We ran DFT-HSE06 on C11H11N3O3 in P21 and found that its calculated direct band gap is 2.56 eV and its calculated band gap with SOC is 2.56 eV.

When Y5ZrCu4 in P4/mmm, No. 123 is calculated with DFT-r2SCAN, the Y–Cu nearest-neighbor distance is 2.98 Å and the Y–Zr nearest-neighbor distance is 3.39 Å.

When Ba3Pd3Ge in Cmcm, No. 63 is calculated with DFT-r2SCAN, the volume-normalized absorption cross section of a small nanosphere in water (400–700 nm) is 23 μm²/μm³ and the volume-normalized absorption cross section of a small nanosphere in water (700–1350 nm) is 7.2 μm²/μm³.

We ran DFT-r2SCAN on Hf4WZn3 in P4/mmm, No. 123 and found that its electronic density of states at the Fermi level N(E_F) is 0.45 per eV per atom.